HSE06 predicts that FrCdICl2 (space group P4/mmm, tetragonal) (remark: doubtful: the cell and its end members may not have kept one structure) has an alloy formation enthalpy from the Pm-3m parent compounds FrCdCl3 and FrCdI3 of 37.56 meV per atom.